Calculated properties

Calculations on the reaction Si-H* + Mg(EtCp)2 → Si-Mg(EtCp)* + EtCpH (ligand exchange on a hydrogen-ended surface) on H-terminated Si(100)-(2×1) with one H per dimer atom (lateral cell size 1.18 nm²) with r2SCAN+rVV10 yield a ΔE_ZPE for the forward barrier from the adsorbed state of -0.07 eV, a ΔZPE (separated reactants → transition state) of -0.08 eV, a ΔE_ZPE for reactant adsorption before reaction of -0.01 eV and a ΔZPVE from isolated reactants to isolated products of 0.06 eV.